Simulation summary

[LDA] TaN₂F₄ (space group P-1) (remark: doubtful: the cell's symmetry or starting geometry may have kept it from a lower structure): density of states within about 0.2 eV of the Fermi level = 0.677 states/eV per atom
[PET-OMat-S (machine-learned potential)] WCoIrRh (space group I-4m2): bulk modulus = 265 GPa
[r²SCAN] ScCu₂Sn₃ (space group P6/mmm) (remark: without LO-TO splitting): highest zone-center phonon = 207 cm-1
[r²SCAN] PtAg (space group P63/mmc): resistivity from phonons at 300 K (in the basal plane) = 4.164 μΩ cm, resistivity from phonons at 300 K (along c) = 4.471 μΩ cm, electron-phonon coupling constant λ = 0.222, electrons' mean free path at 300 K = 25.61 nm
[HSE06] ZrZn3 (space group P63/mmc): density of states within about 0.2 eV of the Fermi level = 0.346 states/eV per atom
[HSE06] SnGe₂STe₂ (space group P3m1): theoretical smallest direct gap = 0.926 eV
[mTASK] SrMg₂TeO₆ (space group R-3), at 10 gigapascals: theoretical band gap = 5.71 eV
[HSE06] In2AgZn (space group Pm): formation energy = 0.01 eV/atom
[r²SCAN] Y₂S (space group P6₃mc): density = 4.443 g/cm³, mean distance to the nearest neighbour = 2.734 Å, lattice constant a = 3.803 Å, lattice constant c = 12.53 Å, mean distance from the Y site to its 3 nearest neighbours = 2.734 Å
[PBEsol] La₁₀CuAu (space group I4/mmm): formation energy = -0.13 eV/atom
[TM] AlNbO₄ (space group Pnc2): theoretical smallest direct gap = 3.321 eV
[PBEsol] Rh2O3(II)-type In₂O₃, +1.5% uniaxial deformation along [010]: energy relative to the unstrained cell = 1.725 meV/atom, uniaxial stress, positive in tension = 3.009 GPa